With r²SCAN shifted to the HSE06 gap, we obtain for CsNO3 (Pmmn) a refractive index at long wavelengths of 1.60, an electronic permittivity of 2.57, a refractive index at 589 nm of 1.62, a birefringence at long wavelengths of 0.217, a birefringence at 589 nm of 0.233 and a Abbe number of 47. As measured, CsNO3 (hexagonal, P31) has a refractive index of 1.55.